DFT results

When the Ir-Nb-V compound Ir4NbV3 [I4/mmm] is calculated with SevenNet-0 (machine-learned potential), the V/N is 14.6 Å³/atom.
We ran DFT (LDA) on Sn5ZnS3Se3 [R3] (remark: doubtful: the gap is so narrow that the bands may be crossed or inverted) and found that its calculated direct gap Eg,dir is 0.912 eV.